First-principles data

r²SCAN predicts that substitutional Sn on the Ge site at the 30° Shockley partial dislocation in Ge [Fd-3m] (Burgers vector 1/6⟨112⟩, line along ⟨110⟩, glide plane (111), core structure: glide set, with its core atoms paired along the line, one defect per 16.1 Å of line) has a dNN(Sn), bulk, q = 0 of 2.59 angstrom, a Löwdin charge of Sn in the bulk, charge state 0 of 0.26 e and a relaxation volume Ω_rel in the bulk for charge state 0 of 11.0 Å^3.